We ran r²SCAN+rVV10 on an unsupported (10-10) nanosheet of 6 cation layers taken from the wurtzite polymorph of GaN (P6_3mc) (2×1 lateral cell, bare surfaces) (remark: not checked against measurements) and found that its mean bond length of surface nitrogen with 3 cation neighbours is 1.86 angstrom, its average Bader charge of 3-fold coordinated surface N is -1.54 e, its mean bond length of surface nitrogen with 4 cation neighbours is 1.94 angstrom and its average Bader charge of 4-fold coordinated surface N is -1.59 e.